Simulation summary

Bi4S5Se (No. 12) by r²SCAN -> computed band gap 0.82 eV